First-principles data

Formula; Symmetry; System; Functional; Formation energy from the elements [eV/atom]
monoclinic MoNi₅; C2/m; -; r2SCAN meta-GGA; 0.00
Zr3CAs; Cmcm; -; r2SCAN meta-GGA; -1.10
trigonal TaMn₃; P3m1; -; r2SCAN meta-GGA; -0.04
Ba2RuO3; Immm; -; r²SCAN+rVV10; -2.23
orthorhombic Zr₃FeN; Cmcm; -; r2SCAN meta-GGA; -0.84
BaAu4Zn6; P-6m2; -; r2SCAN meta-GGA; -0.36
orthorhombic Y₂ReC₂; Pnma; -; r²SCAN+rVV10; -0.56
tetragonal Cs₂NbSeBr₅; I4mm; -; r²SCAN+rVV10; -1.51
Rh2AuSn4; R-3m; -; r2SCAN meta-GGA; -0.36
Bi3OSe3; P63/m; -; r²SCAN+rVV10; -0.54
monoclinic Ge₅SbTe₇; Cm; -; r²SCAN+rVV10; -0.02
cubic Zr₈N₈H; F-43m; spin-paired calculation; r2SCAN meta-GGA; -1.73
orthorhombic ErNiAl₄; Cmcm; -; r2SCAN meta-GGA; -0.58
monoclinic Au₇CdAl₂; P2₁; -; r2SCAN meta-GGA; -0.21
SrNiIr; Imma; -; r2SCAN meta-GGA; -0.18
ErAl2Si2; P-3m1; -; r2SCAN meta-GGA; -0.40
PdB12S11O54; P1; -; r²SCAN+rVV10; -1.68
cubic Fe₆ZnInN₂; Fm-3m; -; r²SCAN+rVV10; -0.04
monoclinic Be₂Si₂As₃P; C2; -; r²SCAN+rVV10; -0.33
orthorhombic Cd₂ZnTe₂Se; Imm2; -; r²SCAN+rVV10; -0.58
rhombohedral Nb₂Be₁₇; R-3m; -; r2SCAN meta-GGA; -0.21
monoclinic Ti(CO₃)₂; P2₁/c; -; HSEsol; -1.99
inverse spinel Zn₂SnO₄; Imma; -; r²SCANh; -1.73
cubic ZnAl₂S₄; Fd-3m; -; r²SCAN+rVV10; -1.22